{"compound": "aqueous cleavage of the Si-O bond of the silicon oxynitride cluster model Si(NH₂)₃-OSiH₃ by HF₂⁻ with NH₄⁺", "system": "with 3 extra water molecules treated explicitly, 1 mol L⁻¹ preassembled etchant, via an associative pathway", "method": "LC-ωPBE-D3(BJ)/SMD//B3LYP-D4", "remark": "this method missed its lab check; the change with temperature is unreliable; probably overstates the barrier, as another protonated group would leave first", "log10 of the per-bond transition state theory rate in s⁻¹ at 80 °C with 1 M preformed etchant complex": -1.8}
{"compound": "protolytic elimination of HCl from Ti(CH₃O)Cl₃ + CH₃OH to form Ti(CH₃O)₂Cl₂ in the gas phase", "method": "ωB97X-D3(BJ)", "distance between the newly bonded Ti and O atoms in the first product [Å]": 1.74, "Mayer bond order of the new Ti-O bond in the first product": 1.09, "net atomic charge of Ti in the first product by Hirshfeld partitioning [e]": 0.55, "r(H–Cl) for the bond formed in the second product [Å]": 1.28, "H-Cl Mayer BO (bond formed, product 2)": 0.99}
{"compound": "amorphous In-Ga oxide (In:Ga = 1:2)", "system": "Ga atom (with a share of the trapped electrons; neighbours O at 1.87, 1.96 and 2.21 Å; nearest metal In at 2.68 Å; 1.25 Å from the defect) at an O vacancy (charge 0; the missing O was bonded to 1 In and 2 Ga; nearest metals Ga at 1.2 Å, In at 2.2 Å, Ga at 2.6 Å, Ga at 2.8 Å and Ga at 3.5 Å)", "method": "r²SCAN ΔSCF", "remark": "not checked against measurements; a learned potential made the glass", "Ga 2p core-level shift (CLS) from the mean Ga binding energy in the pristine film [eV]": -0.48}
{"compound": "h-BN", "space_group": "P6₃/mmc", "system": "defect pair of a substitutional O impurity at the N site and a substitutional Si impurity at the B site, at the measured lattice, charge +1, spin 1/2, about Cs symmetry, nucleus: B with 3 N at 1.42 to 1.47 Å, 2.65 Å from the atom with the most spin, mean of 2 alike", "method": "DD-PBE0 on HSE06 geometries", "isotropic hyperfine parameter a for ¹¹B [MHz]": -1.34, "A_dip(¹¹B) (A∥ = A_iso + 2A_dip) [MHz]": 0.74, "¹¹B quadrupolar coupling constant C_Q [MHz]": 3.71, "local spin population from Voronoi analysis [electrons]": 0.006}